First-principles data

With DFT-PBEsol, we obtain for Co₄Cu₃ (space group R3̄m, rhombohedral) (remark: without LO-TO splitting) a highest Γ-point phonon frequency of 312 cm^-1. Calculations on LaScPt2Ge2 (space group P-3m1) with PET-OMAD-S (machine-learned potential) (remark: without LO-TO splitting) yield a highest Γ-point phonon frequency of 231 cm^-1. Calculations on GeSSe₃Sn (space group P2₁/m, monoclinic) with rVV10 (remark: doubtful: it relaxed to a cell whose proportions differ from the given one's by over 8%; without LO-TO splitting) yield a highest Γ-point phonon frequency of 281 cm^-1. With PET-OMAD-S (machine-learned potential), we obtain for Nb₄Ti (space group C2/m, monoclinic) (remark: without LO-TO splitting) a highest Γ-point phonon frequency of 187 cm^-1. Calculations on Mn2SnF6 (space group P-31m) with PET-OMat-S (machine-learned potential) (remark: without LO-TO splitting) yield a highest Γ-point phonon frequency of 389 cm^-1. Calculations on Sc₃Si₂Zn₄ (space group P6̄2m, hexagonal) with PET-OMat-S (machine-learned potential) (remark: without LO-TO splitting) yield a highest Γ-point phonon frequency of 317 cm^-1. Calculations on AlGaSc (space group Pnma, orthorhombic) with DFT-PBEsol (remark: without LO-TO splitting) yield a highest Γ-point phonon frequency of 312 cm^-1. With DFT-r2SCAN, we obtain for YCo4Sn6 (space group I-42m) (remark: without LO-TO splitting) a highest Γ-point phonon frequency of 264 cm^-1. Calculations on AgCoZr₄ (space group P4/mcc, tetragonal) with EAM (force field) (remark: without LO-TO splitting) yield a highest Γ-point phonon frequency of 255 cm^-1. With MACE-MPA-0 (machine-learned potential), we obtain for Mn₂O₇Ta₂ (space group C2/m, monoclinic) (remark: not the ground state; without LO-TO splitting) a highest Γ-point phonon frequency of 867 cm^-1. Calculations on MgPt₂Sc₂ (space group P4/mbm, tetragonal) with PET-OMAD-S (machine-learned potential) (remark: without LO-TO splitting) yield a highest Γ-point phonon frequency of 281 cm^-1. With DFT-r2SCAN, we obtain for Al₄Fe₅Si (space group P4/mmm, tetragonal) (remark: doubtful: it relaxed to a cell whose proportions differ from the given one's by over 8%; without LO-TO splitting) a highest Γ-point phonon frequency of 401 cm^-1. Calculations on IrSrZn₂ (space group P6₃/mmc, hexagonal) with SevenNet-l3i5 (machine-learned potential) (remark: without LO-TO splitting) yield a highest Γ-point phonon frequency of 204 cm^-1. With DFT-PBEsol, we obtain for BaScSn (space group P4/nmm) (remark: without LO-TO splitting) a highest Γ-point phonon frequency of 207 cm^-1. Calculations on AgCuInSc (space group F4̄3m, cubic) with PET-MAD-S 1.6 (machine-learned potential) (remark: without LO-TO splitting) yield a highest Γ-point phonon frequency of 200 cm^-1. Calculations on Ta2Co3Sn (space group P63/mmc) with DFT-PBEsol (remark: without LO-TO splitting) yield a highest Γ-point phonon frequency of 376 cm^-1. Calculations on Co₂Ga₂Y (space group I4/mmm, tetragonal) with DFT-r2SCAN (remark: without LO-TO splitting) yield a highest Γ-point phonon frequency of 303 cm^-1. With DFT-PBEsol, we obtain for CGa₂V₆ (space group I4/mmm, tetragonal) (remark: without LO-TO splitting) a highest Γ-point phonon frequency of 763 cm^-1. With DFT-PBEsol, we obtain for MgAg2TiSe4 (space group I-4) (remark: without LO-TO splitting) a highest Γ-point phonon frequency of 318 cm^-1. Calculations on GeNbSc (space group P4/nmm, tetragonal) with DFT-PBEsol (remark: without LO-TO splitting) yield a highest Γ-point phonon frequency of 273 cm^-1. Calculations on CsCuSe (space group Cmcm, orthorhombic) with DFT-PBEsol (remark: without LO-TO splitting) yield a highest Γ-point phonon frequency of 339 cm^-1. With PET-OMat-S (machine-learned potential), we obtain for NiPtTa₄ (space group P4/mcc, tetragonal) (remark: without LO-TO splitting) a highest Γ-point phonon frequency of 282 cm^-1. With EAM (force field), we obtain for AgCu₅ (space group Amm2, orthorhombic) (remark: without LO-TO splitting) a highest Γ-point phonon frequency of 239 cm^-1. Calculations on Ti2NbRu6Al3 (space group P-3m1) with PET-MAD-S 1.6 (machine-learned potential) (remark: without LO-TO splitting) yield a highest Γ-point phonon frequency of 319 cm^-1.